Simulation summary

Sc2SbAsO8 [P-1] was studied in DFT-PBEsol, where its formation energy from the elements equals -2.35 eV per atom.
Within DFT-PBEsol, BaPbCu2Te4 [Imma] is found to have a formation energy from the elements of -0.52 eV per atom.